Computed values

Ca2PdPt3Ge4 in P-4m2 by DFT (r2SCAN) => principal EFG component Vzz at the Ca site 0.81 ×10²¹ V/m², η of the EFG at Ca 0.36, modulus of the calcium nuclear quadrupole coupling e²Qq/h 0.802 MHz, highest-frequency Ca NQR line 0.170 MHz, principal EFG component Vzz at the Pd site 5.93 ×10²¹ V/m², η of the EFG at Pd 0.00
HfCo4Al in F-43m, #216 by DFT (r2SCAN) => principal EFG component Vzz at the Hf site 0.00 ×10²¹ V/m², principal EFG component Vzz at the Co site -4.88 ×10²¹ V/m², η of the EFG at Co 0.00, modulus of the cobalt nuclear quadrupole coupling e²Qq/h 49.6 MHz, highest-frequency Co NQR line 10.6 MHz, principal EFG component Vzz at the Al site 0.00 ×10²¹ V/m²
BaAl3Ge2 in C2/m by DFT (r2SCAN) => principal EFG component Vzz at the Ba site -3.11 ×10²¹ V/m², η of the EFG at Ba 0.42, modulus of the barium nuclear quadrupole coupling e²Qq/h 17.8 MHz, highest-frequency Ba NQR line 9.14 MHz
cubic pyrochlore AgSbO3 by DFT (r2SCAN) => principal EFG component Vzz at the Ag site 17.3 ×10²¹ V/m², η of the EFG at Ag 0.00, principal EFG component Vzz at the Sb site -0.83 ×10²¹ V/m², η of the EFG at Sb 0.00, modulus of the antimony nuclear quadrupole coupling e²Qq/h 10.9 MHz, highest-frequency Sb NQR line 3.26 MHz